Relaxed structures from a DFT study of an adlayer of MeCp on Ir(100)

They can include metastable forms and reference structures, such as a clean host or a free molecule. Learned potentials proposed many of the starting structures, and made any amorphous part.

A slab (C30H35Ir125), relaxed in rev-vdW-DF2 with the first 75 atoms held:
190
Lattice="13.643 0 0 0 13.643 0 0 0 27.5" pbc="T T F"
Ir 0 0 6
Ir 2.729 0 6
Ir 5.457 0 6
Ir 8.186 0 6
Ir 10.914 0 6
Ir 0 2.729 6
Ir 2.729 2.729 6
Ir 5.457 2.729 6
Ir 8.186 2.729 6
Ir 10.914 2.729 6
Ir 0 5.457 6
Ir 2.729 5.457 6
Ir 5.457 5.457 6
Ir 8.186 5.457 6
Ir 10.914 5.457 6
Ir 0 8.186 6
Ir 2.729 8.186 6
Ir 5.457 8.186 6
Ir 8.186 8.186 6
Ir 10.914 8.186 6
Ir 0 10.914 6
Ir 2.729 10.914 6
Ir 5.457 10.914 6
Ir 8.186 10.914 6
Ir 10.914 10.914 6
Ir 1.364 1.364 7.929
Ir 4.093 1.364 7.929
Ir 6.822 1.364 7.929
Ir 9.55 1.364 7.929
Ir 12.279 1.364 7.929
Ir 1.364 4.093 7.929
Ir 4.093 4.093 7.929
Ir 6.822 4.093 7.929
Ir 9.55 4.093 7.929
Ir 12.279 4.093 7.929
Ir 1.364 6.822 7.929
Ir 4.093 6.822 7.929
Ir 6.822 6.822 7.929
Ir 9.55 6.822 7.929
Ir 12.279 6.822 7.929
Ir 1.364 9.55 7.929
Ir 4.093 9.55 7.929
Ir 6.822 9.55 7.929
Ir 9.55 9.55 7.929
Ir 12.279 9.55 7.929
Ir 1.364 12.279 7.929
Ir 4.093 12.279 7.929
Ir 6.822 12.279 7.929
Ir 9.55 12.279 7.929
Ir 12.279 12.279 7.929
Ir 0 0 9.859
Ir 2.729 0 9.859
Ir 5.457 0 9.859
Ir 8.186 0 9.859
Ir 10.914 0 9.859
Ir 0 2.729 9.859
Ir 2.729 2.729 9.859
Ir 5.457 2.729 9.859
Ir 8.186 2.729 9.859
Ir 10.914 2.729 9.859
Ir 0 5.457 9.859
Ir 2.729 5.457 9.859
Ir 5.457 5.457 9.859
Ir 8.186 5.457 9.859
Ir 10.914 5.457 9.859
Ir 0 8.186 9.859
Ir 2.729 8.186 9.859
Ir 5.457 8.186 9.859
Ir 8.186 8.186 9.859
Ir 10.914 8.186 9.859
Ir 0 10.914 9.859
Ir 2.729 10.914 9.859
Ir 5.457 10.914 9.859
Ir 8.186 10.914 9.859
Ir 10.914 10.914 9.859
Ir 9.542 1.349 11.809
Ir 1.355 1.368 11.822
Ir 4.095 1.371 11.809
Ir 6.806 1.37 11.82
Ir 12.285 1.37 11.788
Ir 1.356 4.077 11.809
Ir 4.099 4.099 11.788
Ir 6.811 4.097 11.822
Ir 9.553 4.1 11.809
Ir 12.264 4.099 11.82
Ir 1.367 6.829 11.809
Ir 4.078 6.828 11.82
Ir 6.813 6.806 11.809
Ir 9.557 6.827 11.788
Ir 12.269 6.825 11.822
Ir 12.27 9.535 11.809
Ir 1.371 9.556 11.788
Ir 4.083 9.554 11.822
Ir 6.824 9.557 11.809
Ir 9.535 9.556 11.82
Ir 1.349 12.285 11.82
Ir 4.084 12.263 11.809
Ir 6.828 12.284 11.788
Ir 9.54 12.283 11.823
Ir 12.281 12.286 11.809
Ir 2.74 0.001 13.616
Ir 8.197 2.73 13.615
Ir 0.012 5.458 13.616
Ir 5.469 8.187 13.616
Ir 10.926 10.916 13.616
Ir 8.164 0.04 13.702
Ir 10.931 0.001 13.652
Ir 2.746 2.73 13.652
Ir 5.467 2.705 13.71
Ir 10.906 2.692 13.662
Ir 13.622 2.769 13.701
Ir 2.721 5.42 13.662
Ir 10.925 5.434 13.71
Ir 5.436 5.497 13.702
Ir 8.203 5.459 13.652
Ir 8.178 8.149 13.662
Ir 0.017 8.187 13.652
Ir 2.739 8.162 13.71
Ir 10.893 8.226 13.702
Ir 5.474 10.916 13.652
Ir 8.196 10.891 13.71
Ir 13.635 10.877 13.661
Ir 2.707 10.954 13.702
Ir 0.01 13.62 13.71
Ir 5.449 13.606 13.661
C 11.436 0.582 15.645
C 11.468 2.091 15.637
C 3.251 3.311 15.644
C 3.282 4.82 15.637
C 8.708 6.039 15.645
C 8.74 7.548 15.637
C 0.52 8.767 15.645
C 0.551 10.277 15.637
C 5.979 11.497 15.645
C 6.01 13.006 15.637
C 12.848 0.121 15.726
C 0.063 1.28 15.738
C 12.914 2.515 15.727
C 4.664 2.85 15.725
C 5.521 4.011 15.738
C 4.727 5.245 15.728
C 10.12 5.578 15.726
C 10.978 6.738 15.739
C 10.185 7.972 15.727
C 1.932 8.306 15.725
C 2.79 9.466 15.739
C 1.996 10.7 15.727
C 7.391 11.036 15.726
C 8.248 12.196 15.739
C 7.455 13.43 15.727
H 1.094 1.258 16.09
H 6.552 3.989 16.089
H 12.009 6.716 16.091
H 3.82 9.445 16.091
H 9.279 12.175 16.09
H 4.924 1.929 16.248
H 10.381 4.657 16.248
H 2.192 7.385 16.247
H 7.652 10.115 16.248
H 13.108 12.842 16.248
H 10.719 0.1 16.322
H 10.774 2.589 16.331
H 2.535 2.829 16.322
H 2.587 5.316 16.332
H 7.991 5.558 16.322
H 8.046 8.046 16.332
H 13.447 8.285 16.322
H 13.5 10.774 16.331
H 5.262 11.015 16.322
H 5.316 13.504 16.331
H 7.285 1.84 16.364
H 12.743 4.566 16.367
H 4.554 7.296 16.37
H 10.012 10.024 16.366
H 1.822 12.751 16.37
C 7.809 0.921 16.662
H 8.885 1.138 16.655
C 13.268 3.647 16.663
H 0.7 3.865 16.655
C 5.082 6.377 16.664
H 6.157 6.597 16.653
C 10.539 9.105 16.663
H 11.614 9.325 16.654
C 2.35 11.832 16.664
H 3.425 12.053 16.655
H 7.51 0.664 17.697
H 12.97 3.388 17.697
H 4.787 6.117 17.699
H 10.241 8.847 17.697
H 2.053 11.572 17.699

A slab (C30H35Ir125), relaxed in rev-vdW-DF2 with the first 75 atoms held:
190
Lattice="13.643 0 0 0 13.643 0 0 0 27.5" pbc="T T F"
Ir 0 0 6
Ir 2.729 0 6
Ir 5.457 0 6
Ir 8.186 0 6
Ir 10.914 0 6
Ir 0 2.729 6
Ir 2.729 2.729 6
Ir 5.457 2.729 6
Ir 8.186 2.729 6
Ir 10.914 2.729 6
Ir 0 5.457 6
Ir 2.729 5.457 6
Ir 5.457 5.457 6
Ir 8.186 5.457 6
Ir 10.914 5.457 6
Ir 0 8.186 6
Ir 2.729 8.186 6
Ir 5.457 8.186 6
Ir 8.186 8.186 6
Ir 10.914 8.186 6
Ir 0 10.914 6
Ir 2.729 10.914 6
Ir 5.457 10.914 6
Ir 8.186 10.914 6
Ir 10.914 10.914 6
Ir 1.364 1.364 7.929
Ir 4.093 1.364 7.929
Ir 6.822 1.364 7.929
Ir 9.55 1.364 7.929
Ir 12.279 1.364 7.929
Ir 1.364 4.093 7.929
Ir 4.093 4.093 7.929
Ir 6.822 4.093 7.929
Ir 9.55 4.093 7.929
Ir 12.279 4.093 7.929
Ir 1.364 6.822 7.929
Ir 4.093 6.822 7.929
Ir 6.822 6.822 7.929
Ir 9.55 6.822 7.929
Ir 12.279 6.822 7.929
Ir 1.364 9.55 7.929
Ir 4.093 9.55 7.929
Ir 6.822 9.55 7.929
Ir 9.55 9.55 7.929
Ir 12.279 9.55 7.929
Ir 1.364 12.279 7.929
Ir 4.093 12.279 7.929
Ir 6.822 12.279 7.929
Ir 9.55 12.279 7.929
Ir 12.279 12.279 7.929
Ir 0 0 9.859
Ir 2.729 0 9.859
Ir 5.457 0 9.859
Ir 8.186 0 9.859
Ir 10.914 0 9.859
Ir 0 2.729 9.859
Ir 2.729 2.729 9.859
Ir 5.457 2.729 9.859
Ir 8.186 2.729 9.859
Ir 10.914 2.729 9.859
Ir 0 5.457 9.859
Ir 2.729 5.457 9.859
Ir 5.457 5.457 9.859
Ir 8.186 5.457 9.859
Ir 10.914 5.457 9.859
Ir 0 8.186 9.859
Ir 2.729 8.186 9.859
Ir 5.457 8.186 9.859
Ir 8.186 8.186 9.859
Ir 10.914 8.186 9.859
Ir 0 10.914 9.859
Ir 2.729 10.914 9.859
Ir 5.457 10.914 9.859
Ir 8.186 10.914 9.859
Ir 10.914 10.914 9.859
Ir 1.349 1.369 11.828
Ir 4.092 1.367 11.806
Ir 6.818 1.352 11.802
Ir 9.548 1.354 11.8
Ir 12.287 1.383 11.79
Ir 1.345 4.071 11.831
Ir 4.097 4.101 11.793
Ir 6.82 4.093 11.811
Ir 9.557 4.103 11.807
Ir 12.269 4.099 11.841
Ir 1.371 6.824 11.811
Ir 4.083 6.818 11.82
Ir 6.807 6.795 11.814
Ir 9.554 6.827 11.787
Ir 12.275 6.825 11.823
Ir 4.084 9.549 11.821
Ir 12.271 9.538 11.805
Ir 1.371 9.559 11.784
Ir 6.823 9.555 11.81
Ir 9.533 9.561 11.821
Ir 1.358 12.277 11.819
Ir 4.079 12.258 11.814
Ir 6.825 12.277 11.787
Ir 9.536 12.284 11.818
Ir 12.285 12.282 11.801
Ir 2.73 0.008 13.624
Ir 5.462 2.713 13.638
Ir 8.187 2.727 13.605
Ir 0.018 5.464 13.63
Ir 5.47 8.189 13.615
Ir 10.927 10.92 13.61
Ir 10.933 13.638 13.636
Ir 8.159 0.039 13.695
Ir 13.617 0.009 13.666
Ir 2.766 2.735 13.672
Ir 10.868 2.705 13.661
Ir 2.727 5.43 13.668
Ir 8.21 5.459 13.654
Ir 10.938 5.45 13.721
Ir 0.021 8.198 13.653
Ir 2.726 8.167 13.685
Ir 8.184 8.15 13.661
Ir 10.893 8.226 13.685
Ir 5.47 10.916 13.652
Ir 8.201 10.891 13.722
Ir 13.634 10.888 13.656
Ir 2.715 10.958 13.723
Ir 5.452 13.609 13.654
Ir 0.036 2.734 13.796
Ir 5.475 5.502 13.753
C 12.931 0.472 15.647
C 11.426 0.557 15.622
C 4.89 3.056 15.649
C 3.436 3.391 15.608
C 8.713 6.056 15.644
C 8.778 7.563 15.629
C 0.543 8.811 15.637
C 0.523 10.323 15.646
C 5.946 11.499 15.646
C 6.013 13.008 15.627
C 11.074 2.016 15.658
C 12.325 2.769 15.724
C 5.613 4.321 15.748
C 3.314 4.893 15.657
C 10.113 5.563 15.738
C 10.999 6.697 15.745
C 10.234 7.955 15.714
C 1.976 8.396 15.697
C 2.784 9.601 15.741
C 7.344 11.004 15.737
C 8.232 12.136 15.738
C 7.469 13.396 15.718
C 13.45 1.864 15.828
C 4.703 5.439 15.806
C 1.948 10.79 15.756
H 12.378 3.786 16.112
H 6.64 4.36 16.106
H 12.03 6.655 16.098
H 3.816 9.605 16.089
H 9.258 12.098 16.103
H 5.217 2.201 16.25
H 10.205 2.358 16.227
H 4.526 7.549 16.244
H 7.58 10.067 16.242
H 7.487 1.829 16.348
H 2.819 2.837 16.308
H 10.343 4.63 16.254
H 2.542 5.296 16.331
H 7.989 5.611 16.337
H 2.261 7.504 16.257
H 8.105 8.074 16.334
H 13.499 8.299 16.323
H 13.44 10.806 16.318
H 5.213 11.043 16.323
H 1.823 12.885 16.252
H 13.352 13.346 16.308
H 5.332 13.531 16.317
H 10.891 13.531 16.31
H 10.066 9.997 16.382
H 11.672 9.298 16.645
C 2.287 11.965 16.638
C 7.841 0.844 16.695
C 4.995 6.645 16.658
H 6.076 6.835 16.719
C 10.598 9.076 16.661
H 3.371 12.138 16.683
H 8.927 0.902 16.832
H 1.687 1.453 16.82
C 0.79 2.075 16.944
H 1.076 3.131 17.049
H 7.386 0.635 17.682
H 4.609 6.484 17.682
H 10.31 8.805 17.695
H 1.918 11.786 17.666
H 0.303 1.764 17.887

A slab (C30H35Ir125), relaxed in rev-vdW-DF2 with the first 75 atoms held:
190
Lattice="13.643 0 0 0 13.643 0 0 0 27.5" pbc="T T F"
Ir 0 0 6
Ir 2.729 0 6
Ir 5.457 0 6
Ir 8.186 0 6
Ir 10.914 0 6
Ir 0 2.729 6
Ir 2.729 2.729 6
Ir 5.457 2.729 6
Ir 8.186 2.729 6
Ir 10.914 2.729 6
Ir 0 5.457 6
Ir 2.729 5.457 6
Ir 5.457 5.457 6
Ir 8.186 5.457 6
Ir 10.914 5.457 6
Ir 0 8.186 6
Ir 2.729 8.186 6
Ir 5.457 8.186 6
Ir 8.186 8.186 6
Ir 10.914 8.186 6
Ir 0 10.914 6
Ir 2.729 10.914 6
Ir 5.457 10.914 6
Ir 8.186 10.914 6
Ir 10.914 10.914 6
Ir 1.364 1.364 7.929
Ir 4.093 1.364 7.929
Ir 6.822 1.364 7.929
Ir 9.55 1.364 7.929
Ir 12.279 1.364 7.929
Ir 1.364 4.093 7.929
Ir 4.093 4.093 7.929
Ir 6.822 4.093 7.929
Ir 9.55 4.093 7.929
Ir 12.279 4.093 7.929
Ir 1.364 6.822 7.929
Ir 4.093 6.822 7.929
Ir 6.822 6.822 7.929
Ir 9.55 6.822 7.929
Ir 12.279 6.822 7.929
Ir 1.364 9.55 7.929
Ir 4.093 9.55 7.929
Ir 6.822 9.55 7.929
Ir 9.55 9.55 7.929
Ir 12.279 9.55 7.929
Ir 1.364 12.279 7.929
Ir 4.093 12.279 7.929
Ir 6.822 12.279 7.929
Ir 9.55 12.279 7.929
Ir 12.279 12.279 7.929
Ir 0 0 9.859
Ir 2.729 0 9.859
Ir 5.457 0 9.859
Ir 8.186 0 9.859
Ir 10.914 0 9.859
Ir 0 2.729 9.859
Ir 2.729 2.729 9.859
Ir 5.457 2.729 9.859
Ir 8.186 2.729 9.859
Ir 10.914 2.729 9.859
Ir 0 5.457 9.859
Ir 2.729 5.457 9.859
Ir 5.457 5.457 9.859
Ir 8.186 5.457 9.859
Ir 10.914 5.457 9.859
Ir 0 8.186 9.859
Ir 2.729 8.186 9.859
Ir 5.457 8.186 9.859
Ir 8.186 8.186 9.859
Ir 10.914 8.186 9.859
Ir 0 10.914 9.859
Ir 2.729 10.914 9.859
Ir 5.457 10.914 9.859
Ir 8.186 10.914 9.859
Ir 10.914 10.914 9.859
Ir 9.539 1.344 11.83
Ir 1.359 1.366 11.803
Ir 4.096 1.368 11.81
Ir 6.797 1.376 11.831
Ir 12.271 1.37 11.793
Ir 1.364 4.085 11.8
Ir 4.099 4.095 11.789
Ir 6.816 4.102 11.819
Ir 9.57 4.082 11.816
Ir 12.271 4.089 11.819
Ir 1.367 6.828 11.814
Ir 4.074 6.832 11.824
Ir 6.813 6.814 11.806
Ir 9.558 6.83 11.784
Ir 12.273 6.816 11.822
Ir 1.364 9.548 11.791
Ir 9.552 9.545 11.816
Ir 12.269 9.526 11.823
Ir 4.089 9.562 11.816
Ir 6.825 9.556 11.804
Ir 1.358 12.271 11.805
Ir 4.1 12.274 11.81
Ir 6.823 12.292 11.785
Ir 9.547 12.284 11.817
Ir 12.284 12.275 11.813
Ir 2.74 2.723 13.648
Ir 8.189 2.74 13.616
Ir 0.014 5.456 13.619
Ir 5.468 8.194 13.614
Ir 8.177 10.925 13.64
Ir 10.923 10.923 13.624
Ir 2.722 13.639 13.615
Ir 8.202 0.023 13.74
Ir 13.641 0.019 13.655
Ir 0.02 2.732 13.662
Ir 5.484 2.717 13.737
Ir 10.868 2.721 13.746
Ir 2.728 5.411 13.668
Ir 5.431 5.49 13.682
Ir 8.207 5.475 13.652
Ir 10.903 5.452 13.666
Ir 0.003 8.189 13.658
Ir 2.763 8.169 13.732
Ir 8.174 8.164 13.651
Ir 0.016 10.889 13.685
Ir 2.708 10.93 13.653
Ir 5.493 10.91 13.683
Ir 5.423 13.61 13.665
Ir 10.954 13.633 13.673
Ir 10.914 8.237 13.759
C 13.063 0.635 15.624
C 3.231 3.272 15.648
C 3.323 4.777 15.629
C 8.749 6.113 15.624
C 2.126 10.476 15.646
C 7.625 11.39 15.634
C 11.558 0.544 15.654
C 13.416 2.084 15.675
C 12.173 2.836 15.739
C 5.531 3.868 15.749
C 4.788 5.146 15.706
C 10.204 5.764 15.663
C 10.954 7.012 15.749
C 8.665 7.623 15.652
C 0.394 8.796 15.654
C 2.739 9.133 15.749
C 0.624 10.294 15.677
C 6.112 11.475 15.675
C 5.777 12.947 15.661
C 7.043 0.044 15.763
C 11.029 1.946 15.785
C 4.619 2.758 15.752
C 1.71 8.141 15.759
C 10.062 8.146 15.798
C 8.149 12.772 15.761
H 7.087 1.068 16.131
H 6.554 3.817 16.122
H 12.153 3.867 16.087
H 11.973 7.029 16.13
H 4.834 1.806 16.239
H 1.823 7.136 16.16
H 3.729 8.98 16.166
H 10.094 10.286 16.191
H 9.107 12.977 16.238
H 0.633 2.414 16.261
H 2.486 2.823 16.316
H 10.521 4.92 16.278
H 2.665 5.296 16.343
H 8.096 5.567 16.319
H 7.903 8.068 16.309
H 13.238 8.424 16.303
H 8.061 10.623 16.284
H 2.52 11.284 16.276
H 4.918 13.264 16.267
H 11.141 13.436 16.34
H 13.614 13.624 16.303
H 9.01 1.58 16.429
H 4.595 7.153 16.464
H 6.229 6.484 16.645
H 12.512 11.228 16.609
C 9.863 2.212 16.702
H 9.525 3.255 16.658
C 5.161 6.237 16.685
C 10.362 9.332 16.675
H 5.736 9.61 16.723
C 5.522 10.685 16.826
C 13.576 11.042 16.806
H 11.43 9.377 16.915
H 4.439 10.829 16.916
H 0.425 12.008 16.979
H 9.802 9.247 17.625
H 10.15 1.98 17.745
H 4.913 5.918 17.716
H 0.02 10.462 17.745
H 5.981 11.031 17.774

A slab (C30H35Ir125), relaxed in rev-vdW-DF2 with the first 75 atoms held:
190
Lattice="13.643 0 0 0 13.643 0 0 0 27.5" pbc="T T F"
Ir 0 0 6
Ir 2.729 0 6
Ir 5.457 0 6
Ir 8.186 0 6
Ir 10.914 0 6
Ir 0 2.729 6
Ir 2.729 2.729 6
Ir 5.457 2.729 6
Ir 8.186 2.729 6
Ir 10.914 2.729 6
Ir 0 5.457 6
Ir 2.729 5.457 6
Ir 5.457 5.457 6
Ir 8.186 5.457 6
Ir 10.914 5.457 6
Ir 0 8.186 6
Ir 2.729 8.186 6
Ir 5.457 8.186 6
Ir 8.186 8.186 6
Ir 10.914 8.186 6
Ir 0 10.914 6
Ir 2.729 10.914 6
Ir 5.457 10.914 6
Ir 8.186 10.914 6
Ir 10.914 10.914 6
Ir 1.364 1.364 7.929
Ir 4.093 1.364 7.929
Ir 6.822 1.364 7.929
Ir 9.55 1.364 7.929
Ir 12.279 1.364 7.929
Ir 1.364 4.093 7.929
Ir 4.093 4.093 7.929
Ir 6.822 4.093 7.929
Ir 9.55 4.093 7.929
Ir 12.279 4.093 7.929
Ir 1.364 6.822 7.929
Ir 4.093 6.822 7.929
Ir 6.822 6.822 7.929
Ir 9.55 6.822 7.929
Ir 12.279 6.822 7.929
Ir 1.364 9.55 7.929
Ir 4.093 9.55 7.929
Ir 6.822 9.55 7.929
Ir 9.55 9.55 7.929
Ir 12.279 9.55 7.929
Ir 1.364 12.279 7.929
Ir 4.093 12.279 7.929
Ir 6.822 12.279 7.929
Ir 9.55 12.279 7.929
Ir 12.279 12.279 7.929
Ir 0 0 9.859
Ir 2.729 0 9.859
Ir 5.457 0 9.859
Ir 8.186 0 9.859
Ir 10.914 0 9.859
Ir 0 2.729 9.859
Ir 2.729 2.729 9.859
Ir 5.457 2.729 9.859
Ir 8.186 2.729 9.859
Ir 10.914 2.729 9.859
Ir 0 5.457 9.859
Ir 2.729 5.457 9.859
Ir 5.457 5.457 9.859
Ir 8.186 5.457 9.859
Ir 10.914 5.457 9.859
Ir 0 8.186 9.859
Ir 2.729 8.186 9.859
Ir 5.457 8.186 9.859
Ir 8.186 8.186 9.859
Ir 10.914 8.186 9.859
Ir 0 10.914 9.859
Ir 2.729 10.914 9.859
Ir 5.457 10.914 9.859
Ir 8.186 10.914 9.859
Ir 10.914 10.914 9.859
Ir 1.371 1.366 11.822
Ir 4.083 1.368 11.789
Ir 6.825 1.356 11.807
Ir 9.57 1.378 11.816
Ir 12.281 1.371 11.813
Ir 1.366 4.077 11.812
Ir 4.101 4.091 11.815
Ir 6.813 4.099 11.804
Ir 9.557 4.101 11.812
Ir 12.27 4.097 11.789
Ir 1.361 6.826 11.824
Ir 4.1 6.825 11.822
Ir 6.814 6.832 11.788
Ir 9.555 6.818 11.808
Ir 12.307 6.84 11.831
Ir 1.357 9.544 11.791
Ir 4.109 9.53 11.811
Ir 6.844 9.559 11.831
Ir 9.549 9.558 11.817
Ir 12.291 9.553 11.823
Ir 1.377 12.286 11.807
Ir 4.092 12.286 11.805
Ir 6.831 12.286 11.82
Ir 9.539 12.284 11.784
Ir 12.28 12.271 11.8
Ir 8.174 2.733 13.61
Ir 2.716 5.452 13.617
Ir 8.165 5.459 13.644
Ir 10.907 8.184 13.622
Ir 2.73 10.885 13.646
Ir 5.447 10.921 13.617
Ir 10.909 10.926 13.646
Ir 10.916 13.609 13.65
Ir 13.632 13.632 13.617
Ir 5.436 0.003 13.653
Ir 8.211 0.039 13.679
Ir 5.463 2.692 13.663
Ir 10.876 2.712 13.733
Ir 13.636 2.731 13.652
Ir 2.742 2.77 13.715
Ir 5.452 5.431 13.683
Ir 13.629 5.418 13.674
Ir 10.935 5.476 13.672
Ir 8.199 8.147 13.67
Ir 2.729 8.189 13.651
Ir 5.475 8.227 13.727
Ir 0.031 10.934 13.663
Ir 8.169 10.901 13.738
Ir 2.721 13.617 13.693
Ir 13.598 8.182 13.792
C 4.893 0.58 15.64
C 4.905 2.092 15.641
C 12.974 4.812 15.628
C 7.609 6.011 15.628
C 7.657 7.519 15.646
C 2.389 8.824 15.647
C 2.153 10.309 15.615
C 10.46 11.548 15.643
C 10.328 13.044 15.62
C 3.464 0.16 15.711
C 2.646 1.352 15.741
C 3.474 2.555 15.746
C 13.213 3.324 15.655
C 10.87 3.666 15.742
C 11.47 5.026 15.703
C 6.173 5.619 15.697
C 5.382 6.832 15.738
C 0.658 10.511 15.662
C 8.149 12.08 15.744
C 8.857 13.377 15.702
C 11.897 2.671 15.753
C 6.238 8.012 15.757
C 1.074 8.179 15.773
C 0.035 9.17 15.849
C 9.089 10.993 15.754
H 1.611 1.341 16.079
H 4.35 6.843 16.085
H 7.129 12.013 16.124
H 11.785 1.669 16.16
H 9.877 3.527 16.17
H 0.971 7.183 16.203
H 11.529 9.092 16.221
H 8.898 10.033 16.233
H 5.588 0.072 16.321
H 5.622 2.568 16.328
H 0.371 2.949 16.301
H 3.673 4.622 16.331
H 5.874 4.728 16.253
H 13.564 5.402 16.347
H 8.288 5.474 16.298
H 8.387 7.966 16.338
H 3.198 8.45 16.282
H 2.754 10.908 16.315
H 11.239 11.139 16.29
H 0.285 11.329 16.293
H 3.171 12.904 16.256
H 10.978 13.579 16.328
H 8.975 1.752 16.445
H 10.877 7.019 16.373
H 6.563 10.034 16.41
H 4.899 9.486 16.642
C 8.456 0.814 16.681
H 7.379 1.016 16.659
C 3.151 3.712 16.661
H 2.078 3.942 16.672
C 10.945 5.994 16.75
C 5.948 9.168 16.683
C 12.488 8.993 16.751
H 9.944 5.697 17.087
H 12.516 8.004 17.22
H 11.601 5.983 17.64
H 12.524 9.748 17.556
H 8.735 0.512 17.709
H 3.47 3.478 17.694
H 6.191 8.883 17.724

A slab (C36H42Ir125), relaxed in rev-vdW-DF2 with the first 75 atoms held:
203
Lattice="13.643 0 0 0 13.643 0 0 0 27.5" pbc="T T F"
Ir 0 0 6
Ir 2.729 0 6
Ir 5.457 0 6
Ir 8.186 0 6
Ir 10.914 0 6
Ir 0 2.729 6
Ir 2.729 2.729 6
Ir 5.457 2.729 6
Ir 8.186 2.729 6
Ir 10.914 2.729 6
Ir 0 5.457 6
Ir 2.729 5.457 6
Ir 5.457 5.457 6
Ir 8.186 5.457 6
Ir 10.914 5.457 6
Ir 0 8.186 6
Ir 2.729 8.186 6
Ir 5.457 8.186 6
Ir 8.186 8.186 6
Ir 10.914 8.186 6
Ir 0 10.914 6
Ir 2.729 10.914 6
Ir 5.457 10.914 6
Ir 8.186 10.914 6
Ir 10.914 10.914 6
Ir 1.364 1.364 7.929
Ir 4.093 1.364 7.929
Ir 6.822 1.364 7.929
Ir 9.55 1.364 7.929
Ir 12.279 1.364 7.929
Ir 1.364 4.093 7.929
Ir 4.093 4.093 7.929
Ir 6.822 4.093 7.929
Ir 9.55 4.093 7.929
Ir 12.279 4.093 7.929
Ir 1.364 6.822 7.929
Ir 4.093 6.822 7.929
Ir 6.822 6.822 7.929
Ir 9.55 6.822 7.929
Ir 12.279 6.822 7.929
Ir 1.364 9.55 7.929
Ir 4.093 9.55 7.929
Ir 6.822 9.55 7.929
Ir 9.55 9.55 7.929
Ir 12.279 9.55 7.929
Ir 1.364 12.279 7.929
Ir 4.093 12.279 7.929
Ir 6.822 12.279 7.929
Ir 9.55 12.279 7.929
Ir 12.279 12.279 7.929
Ir 0 0 9.859
Ir 2.729 0 9.859
Ir 5.457 0 9.859
Ir 8.186 0 9.859
Ir 10.914 0 9.859
Ir 0 2.729 9.859
Ir 2.729 2.729 9.859
Ir 5.457 2.729 9.859
Ir 8.186 2.729 9.859
Ir 10.914 2.729 9.859
Ir 0 5.457 9.859
Ir 2.729 5.457 9.859
Ir 5.457 5.457 9.859
Ir 8.186 5.457 9.859
Ir 10.914 5.457 9.859
Ir 0 8.186 9.859
Ir 2.729 8.186 9.859
Ir 5.457 8.186 9.859
Ir 8.186 8.186 9.859
Ir 10.914 8.186 9.859
Ir 0 10.914 9.859
Ir 2.729 10.914 9.859
Ir 5.457 10.914 9.859
Ir 8.186 10.914 9.859
Ir 10.914 10.914 9.859
Ir 1.342 1.347 11.825
Ir 4.086 1.335 11.835
Ir 6.785 1.377 11.811
Ir 9.545 1.375 11.793
Ir 12.27 1.368 11.787
Ir 1.333 4.079 11.826
Ir 4.088 4.065 11.802
Ir 6.782 4.106 11.821
Ir 9.561 4.104 11.804
Ir 12.279 4.104 11.821
Ir 1.364 6.795 11.806
Ir 4.118 6.796 11.797
Ir 6.82 6.821 11.8
Ir 9.553 6.828 11.796
Ir 12.29 6.826 11.773
Ir 1.357 9.547 11.806
Ir 6.822 9.547 11.819
Ir 4.115 9.558 11.806
Ir 9.548 9.554 11.807
Ir 12.301 9.565 11.796
Ir 1.364 12.27 11.793
Ir 4.101 12.258 11.821
Ir 6.825 12.278 11.776
Ir 9.566 12.299 11.79
Ir 12.304 12.296 11.816
Ir 8.216 0.02 13.613
Ir 10.933 0.022 13.649
Ir 8.148 2.757 13.585
Ir 2.719 5.48 13.613
Ir 8.183 5.466 13.639
Ir 2.757 8.148 13.578
Ir 0.028 8.208 13.648
Ir 10.965 8.213 13.627
Ir 10.932 10.934 13.604
Ir 8.232 10.961 13.649
Ir 2.656 2.646 13.699
Ir 13.582 2.701 13.668
Ir -0.001 5.45 13.715
Ir 10.936 5.527 13.653
Ir 5.45 8.156 13.675
Ir 8.25 8.224 13.709
Ir 2.782 10.831 13.696
Ir 5.532 10.911 13.682
Ir 13.634 10.959 13.68
Ir 2.706 13.582 13.66
Ir 5.447 13.612 13.706
Ir 5.442 2.661 13.765
Ir 10.798 2.8 13.751
Ir 5.456 5.477 13.917
Ir 13.637 0.046 14.114
C 2.906 4.092 15.434
C 4.244 4.743 15.58
C 7.869 6.078 15.644
C 11.502 6.211 15.615
C 11.604 7.721 15.592
C 2.466 12.792 15.632
C 8.049 13.088 15.624
C 6.76 0.098 15.695
C 11.136 0.688 15.654
C 12.864 2.414 15.653
C 5.22 3.624 15.741
C 6.377 6.205 15.705
C 8.377 7.465 15.728
C 5.986 7.659 15.7
C 13.057 8.045 15.685
C 7.269 8.373 15.691
C 1.681 10.55 15.725
C 0.455 11.381 15.725
C 2.865 11.365 15.741
C 6.328 11.412 15.654
C 7.848 11.602 15.661
C 5.712 12.763 15.723
C 12.622 0.928 15.754
C 10.5 2.029 15.804
C 4.506 2.382 15.76
C 3.052 2.647 15.752
C 11.528 3.021 15.765
C 12.911 5.706 15.769
C 0.975 12.798 15.761
H 2.037 4.552 15.904
C 0.145 6.827 15.922
H 6.66 1.118 16.044
H 8.326 2.086 16.002
H 2.296 6.974 15.991
H 1.7 9.501 16.012
H 7.317 9.38 16.062
H 6.186 3.751 16.228
H 11.346 3.987 16.218
H 9.321 7.707 16.205
H 13.373 8.928 16.231
H 3.779 11.033 16.232
H 8.872 13.496 16.207
H 4.864 1.496 16.279
H 13.636 2.82 16.315
H 13.136 4.794 16.322
H 8.323 5.327 16.306
H 4.211 5.522 16.346
H 10.746 5.805 16.304
H 10.977 8.283 16.299
H 5.923 10.664 16.346
H 4.79 12.931 16.274
H 2.988 13.492 16.292
H 10.76 13.528 16.305
H 12.252 10.365 16.425
H 1.444 1.412 16.596
C 9.239 2.32 16.572
H 5.981 5.671 16.575
H 4.691 9.145 16.634
H 9.754 11.455 16.638
H 12.993 0.535 16.709
C 1.439 6.829 16.672
H 4.048 7.506 16.667
C 4.973 8.089 16.742
H 8.904 9.921 16.701
C 8.755 11.004 16.74
C 12.953 11.157 16.71
H 0.696 13.282 16.704
H 9.195 3.39 16.823
H 12.358 12.078 16.77
C 2.245 2.084 16.908
H 1.588 5.895 17.233
H 1.44 7.661 17.396
H 9.222 1.743 17.516
H 1.793 2.905 17.488
H 2.904 1.535 17.6
H 13.347 10.944 17.722
H 8.364 11.262 17.744
H 5.391 7.941 17.758
